BaCu2O2 [I41/amd], +6.75% shear strain between [001] and [100]; DSH+SOC; computed E<sub>gap</sub>: 3.35 eV
YScIn<sub>2</sub>N<sub>4</sub> [Pmm2]; DD-RSH-CAM; computed E<sub>gap</sub>: 2.42 eV
In<sub>4</sub>NAs<sub>2</sub>Bi [R3m], using the In<sub>4</sub>NAs<sub>2</sub>Sb cell parameters; HSE06; computed E<sub>gap</sub>: 0.00 eV
NaLaAuSb [F-43m], using the NaLaAuBi cell parameters; HSEsol; computed E<sub>gap</sub>: 0.45 eV